{"formula": "second transition state in the aqueous cleavage of the Ge-F bond of Ge(OH)3-F by HF2⁻", "case": "3 further explicit waters, etchant at 1 mol/L, associative path; at this point: Ge-F breaks and H transfer", "xc": "B3LYP-D4/C-PCM", "Ge–F_LG distance (LG: leaving group) [Å]": 2.473, "abs(ν_imag) [cm-1]": 59}